Simulation summary

At the B3LYP-D4/C-PCM level, the aqueous cleavage of the Ge-O bond of Ge(OH)3-OGe(OH)3 (a cluster model of GeO2) by water (3 further explicit waters, in pure water, associative path) (remark: this method missed its lab check) shows a free energy rise between the two structures that determine the ωB97M-V barrier (25 °C) of 39.9 kJ mol⁻¹. At the B3LYP-D4/C-PCM level, the aqueous cleavage of the B-F bond of [B(OH)2F-F]⁻ by water (helped by HF) (3 further explicit waters, etchant at 1 mol/L, dissociative path) (remark: this method missed its lab check) shows a free energy rise between the two structures that determine the ωB97M-V barrier (25 °C) of 51.8 kJ mol⁻¹. According to B3LYP-D4/C-PCM, the aqueous cleavage of the Si-O bond of Si(OH)3-OSi(OH)3 (a cluster model of SiO2) by OH⁻ (6 further explicit waters, etchant at 1 mol/L, associative path) (remark: this method missed its lab check) has a free energy rise between the two structures that determine the ωB97M-V barrier (25 °C) of 69.6 kJ mol⁻¹. At the B3LYP-D4/C-PCM level, the reaction of HF with SiF3–OSi(OH)3 (model compound for SiO2) that cleaves the Si–O linkage in aqueous solution (3 additional explicit water molecules, 1 M etchant, associative mechanism) (remark: this method missed its lab check) shows a free energy rise between the two structures that determine the ωB97M-V barrier (25 °C) of 34.7 kJ mol⁻¹. At the B3LYP-D4/C-PCM level, Ge-Ge bond breaking by H3PO4 in aqueous germanium etching (cluster model GeH2(GeH3)-GeH3) (3 additional explicit water molecules, 1 M etchant, direct pathway without adduct formation) (remark: this method missed its lab check; ωB97M-V's barriers for Ge and SiGe are far above those from measured etch rates) shows a free energy rise between the two structures that determine the ωB97M-V barrier (25 °C) of 175.3 kJ mol⁻¹. According to B3LYP-D4/C-PCM, the rupture of the Si–Si bond in Si(SiH3)F2-SiH3 (a cluster representing silicon) by hydrolysis in aqueous medium with HF as promoter (3 additional explicit water molecules, 1 M etchant, associative mechanism) (remark: this method missed its lab check) has a free energy rise between the two structures that determine the ωB97M-V barrier (25 °C) of 113.9 kJ mol⁻¹. According to B3LYP-D4/C-PCM, the aqueous cleavage of the Si-O bond of Si(OH)3-OSO2OH (a cluster model of SiO2 in sulfuric acid) by OH⁻ (3 additional explicit water molecules, 1 M etchant, associative mechanism) (remark: this method missed its lab check) has a free energy rise between the two structures that determine the ωB97M-V barrier (25 °C) of 55.8 kJ mol⁻¹. According to B3LYP-D4/C-PCM, the aqueous cleavage of the Si-O bond of Si(CH2Cl)(OH)2-OSiH3 (a cluster model of a low-k film or a silane's monolayer) by H3PO4 (3 additional explicit water molecules, 1 M etchant, associative mechanism) (remark: this method missed its lab check) has a free energy rise between the two structures that determine the ωB97M-V barrier (25 °C) of 74.7 kJ mol⁻¹. According to B3LYP-D4/C-PCM, Si–Si bond oxidation by H2O2 in the presence of NH3 in water (Si(SiH3)2(OH)-SiH3 cluster model of Si) (3 additional explicit water molecules, 1 M preassociated etchant, stepwise oxidation) (remark: this method missed its lab check) has a free energy rise between the two structures that determine the ωB97M-V barrier (25 °C) of 61.2 kJ mol⁻¹. At the B3LYP-D4/C-PCM level, the aqueous oxidation of the Ge-Ge bond of GeH(GeH3)(SiH3)-GeH3 (a cluster model of SiGe) by HO2⁻ (microsolvated by 3 additional waters, 1 mol/L etchant, concerted oxidation) (remark: this method missed its lab check; ωB97M-V's barriers for Ge and SiGe are far above those from measured etch rates) shows a free energy rise between the two structures that determine the ωB97M-V barrier (25 °C) of 111.8 kJ mol⁻¹. At the B3LYP-D4/C-PCM level, the aqueous cleavage of the Sb-O bond of Sb(OH)2-OSb(OH)2 (a cluster model of the native oxide of a III-V compound of Sb) by water (neat H₂O, associative path, 3 added explicit H₂O) (remark: this method missed its lab check) shows a free energy rise between the two structures that determine the ωB97M-V barrier (25 °C) of 59.3 kJ mol⁻¹. According to B3LYP-D4/C-PCM, gallium–oxygen bond rupture by the combined action of HF and H3O⁺ in water for the Ga(OH)2(H2O)–OSi(OH)3 cluster representing gallium silicate (3 additional explicit water molecules, 1 M preassociated etchant, incoming ligand binds to the metal first) (remark: this method missed its lab check; the metal has fewer neighbors than in many solids, so may react far more easily than its film; the metal may hold too few waters; ωB97M-V's barriers on metals are below measured ones; forms with a further bridge, which can be much lower, were left out) has a free energy rise between the two structures that determine the ωB97M-V barrier (25 °C) of 36.5 kJ mol⁻¹. According to B3LYP-D4/C-PCM, the aqueous-phase attack of the OH⁻ ion that cleaves the Si–N bond of Si(OH)2F-NHSiH3 (a cluster representing silicon nitride) (3 additional explicit water molecules, 1 M etchant, associative mechanism) (remark: this method missed its lab check; ωB97M-V's Si-N barriers are far below those from measured etch rates) has a free energy rise between the two structures that determine the ωB97M-V barrier (25 °C) of 61.7 kJ mol⁻¹. At the B3LYP-D4/C-PCM level, the aqueous cleavage of the Ga-O bond of Ga(OH)F(H2O)-OGa(OH)2(H2O) (a cluster model of Ga2O3) by HCl (3 further explicit waters, etchant at 1 mol/L, its parts already together, a path on which the metal first binds the new group) (remark: this method missed its lab check; the metal has fewer neighbors than in many solids, so may react far more easily than its film; the metal may hold too few waters; ωB97M-V's barriers on metals are below measured ones; forms with a further bridge, which can be much lower, were left out) shows a free energy rise between the two structures that determine the ωB97M-V barrier (25 °C) of 42.9 kJ mol⁻¹. At the B3LYP-D4/C-PCM level, the aqueous cleavage of the Si-N bond of Si(NH2)3-NH2 (a cluster model of silicon nitride) by acetic acid (3 further explicit waters, etchant at 1 mol/L, associative path) (remark: this method missed its lab check; ωB97M-V's Si-N barriers are far below those from measured etch rates) shows a free energy rise between the two structures that determine the ωB97M-V barrier (25 °C) of 24.9 kJ mol⁻¹. According to B3LYP-D4/C-PCM, the aqueous cleavage of the Si-O bond of Si((CH2)3NH2)(OH)2-OSiH3 (a cluster model of a low-k film or a silane's monolayer) by HF2⁻ (3 additional explicit water molecules, 1 M etchant, associative mechanism) (remark: this method missed its lab check) has a free energy rise between the two structures that determine the ωB97M-V barrier (25 °C) of 61.2 kJ mol⁻¹. At the B3LYP-D4/C-PCM level, the aqueous cleavage of the Si-O bond of Si(CH3)-O at a corner of the cage Si4O6, whose other corners bear H (a cluster model of a low-k organosilicate) by water (neat H₂O, direct path not via an adduct, 3 added explicit H₂O) (remark: this method missed its lab check) shows a free energy rise between the two structures that determine the ωB97M-V barrier (25 °C) of 80.3 kJ mol⁻¹. At the B3LYP-D4/C-PCM level, Si-Si oxidation in the Si(SiH3)(OH)2-SiH3 silicon cluster model by H2O2(aq) (stepwise oxidative pathway, 1 M etchant, 3 added explicit waters) (remark: this method missed its lab check) shows a free energy rise between the two structures that determine the ωB97M-V barrier (25 °C) of 78.7 kJ mol⁻¹. At the B3LYP-D4/C-PCM level, Hf–O bond rupture upon OH⁻ attack on the Hf-silicate model compound HfF3-OSi(OH)3 in aqueous media (explicit solvation by 3 extra waters, 1 molar etchant, hydrolytic mechanism) (remark: this method missed its lab check; rough, as its top isn't a saddle; the metal has fewer neighbors than in many solids, so may react far more easily than its film; the metal may hold too few waters; ωB97M-V's barriers on metals are below measured ones; forms with a further bridge, which can be much lower, were left out) shows a free energy rise between the two structures that determine the ωB97M-V barrier (25 °C) of 52.7 kJ mol⁻¹. According to B3LYP-D4/C-PCM, the aqueous cleavage of the Si-O bond of Si(OSi(OH)3)F2-OSi(OH)3 (a cluster model of SiO2) by HF (3 additional explicit water molecules, 1 M etchant, associative mechanism) (remark: this method missed its lab check) has a free energy rise between the two structures that determine the ωB97M-V barrier (25 °C) of 26.6 kJ mol⁻¹. At the B3LYP-D4/C-PCM level, the aqueous cleavage of the Si-H bond of Si(SiH3)(CH3)(OH)-H (a cluster model of silicon with carbon) by OH⁻ (3 additional explicit water molecules, 1 M etchant, associative mechanism) (remark: this method missed its lab check) shows a free energy rise between the two structures that determine the ωB97M-V barrier (25 °C) of 77.9 kJ mol⁻¹. At the B3LYP-D4/C-PCM level, the wet-etch reaction in which aqueous HF2⁻ breaks the Si-Si bond of silicon modeled as a Si(SiH3)(OH)2-SiH3 cluster (3 additional explicit water molecules, 1 M etchant, associative mechanism) (remark: this method missed its lab check) shows a free energy rise between the two structures that determine the ωB97M-V barrier (25 °C) of 70.0 kJ mol⁻¹. According to B3LYP-D4/C-PCM, the aqueous oxidation of the Si-H bond of Si(SiH3)3-H (a cluster model of silicon) by H2O2 with NH3 (3 additional explicit water molecules, 1 M preassociated etchant, stepwise oxidation) (remark: this method missed its lab check) has a free energy rise between the two structures that determine the ωB97M-V barrier (25 °C) of 114.2 kJ mol⁻¹. At the B3LYP-D4/C-PCM level, the aqueous oxidation of the Ge-Ge bond of Ge(SiH3)2(OH)-GeH3 (a cluster model of SiGe) by peracetic acid (microsolvated by 3 additional waters, 1 mol/L etchant, concerted oxidation) (remark: this method missed its lab check; B3LYP-D4 and ωB97M-V disagree, so the saddle may be misplaced; ωB97M-V's barriers for Ge and SiGe are far above those from measured etch rates) shows a free energy rise between the two structures that determine the ωB97M-V barrier (25 °C) of 100.2 kJ mol⁻¹.